Computed values

r2SCAN gives interstitial H near the interface of SiO2 on relaxed Si0.75Ge0.25(001) (8.6-Å depth in Si0.75Ge0.25 relative to interface 1, 2 Si first neighbours at q = +1 versus 1 at q = -1) (remark: one site in one model; shallow levels aren't counted; its depth differs with its charge) a lowest-energy charge state with the Fermi level at the Si0.75Ge0.25 valence band edge of 1 e and a stable charge state for the Fermi level at the Si0.75Ge0.25 conduction band minimum of -1 e.